1. wurtzite GaN in P63mc, B on Ga's site next to B on Ga's site, charge +1, spin 1/2, about C1 symmetry, nucleus: N with 1 B at 1.64 Å and 3 Ga at 1.99 to 2.01 Å, 2.49 Å from the atom with the most spin: r2SCAN on HSE06 geometries CQ(¹⁴N) 0.91 MHz, ∫(ρ↑ − ρ↓) dV over the atom's Voronoi cell 0.087 electrons
2. BN in F-43m, vacancy of B, charge 0, spin 3/2, about Td symmetry, nucleus: N with 4 B at 1.56 to 1.58 Å, 2.45 Å from the atom with the most spin, mean of 12 alike: r2SCAN on HSE06 geometries CQ(¹⁴N) 0.21 MHz, ∫(ρ↑ − ρ↓) dV over the atom's Voronoi cell 0.041 electrons
3. bixbyite In2O3 in Ia-3, N on O's site next to Si on In's site, charge +1, spin 1/2, on the In site with 6 O at a mean 2.19 Å, about C1 symmetry, nucleus: N with 3 In at 2.08 to 2.14 Å, part of the defect and with the most spin: r2SCAN on HSE06 geometries (remark: this charge is never the stable one) CQ(¹⁴N) 4.25 MHz, ∫(ρ↑ − ρ↓) dV over the atom's Voronoi cell 0.898 electrons
4. β-silicon nitride, Ti_Si–H_i center, charge -2, spin 1/2, about Cs symmetry, nucleus: N with 2 Si at 1.69 Å and 1 Ti at 2.07 Å, 2.07 Å from the atom with the most spin: r2SCAN on HSE06 geometries CQ(¹⁴N) 1.35 MHz, ∫(ρ↑ − ρ↓) dV over the atom's Voronoi cell 0.021 electrons